| Crystal | System | Theory | Remark | Relative energy of the initial state (zero: separated neutral dangling bond and H₂ gas molecule) [eV] | Energy at the top of the minimum-energy path relative to the unreacted neutral dangling bond and isolated H₂ [eV] | FS energy referenced to the separated reactants, neutral dangling bond and gas-phase H₂ [eV] | ΔE_rxn (separated reactants → separated products) [eV] |
|---|---|---|---|---|---|---|---|
| Si dangling bond with back-bonds to two Si and one O near the interface between SiO₂ and Si₀.₇₅Ge₀.₂₅(001) pseudomorphic to Si | 0.7 Å into the Si0.75Ge0.25 from interface 2, total charge 0, reaction: Si• + H2 → Si-H + H | DFT-HSE06 | one path at one site in one model; the released atom ends up bonded, not free; this method missed its lab check | 0.59 | 1.06 | 0.58 | 1.20 |